## Si diffusion along the fcc Al Σ3[1-10](111) STGB
RPBE results
remark: the same calculation in r2SCAN missed its lab check
energy penalty for substitutional occupancy by Si relative to its most stable state there: 0.00 eV
relative stability of the Si_Al–V_Al pair (energy above the most stable Si state there): 0.53 eV
energy difference between the Si interstitial or interstitialcy and the most stable state of Si there: 1.78 eV

## GB diffusion of Si in bcc Mo (along the Σ5(210)[001] STGB)
r2SCAN meta-GGA results
remark: this method missed its lab check
energy penalty for substitutional occupancy by Si relative to its most stable state there: 0.00 eV
relative stability of the Si_Mo–V_Mo pair (energy above the most stable Si state there): 1.19 eV
energy difference between the Si interstitial or interstitialcy and the most stable state of Si there: 1.57 eV